rhombohedral PdZnF₆ (R-3), (11-20) face, 5.0 Å slab / WC / ionization energy 8.45 eV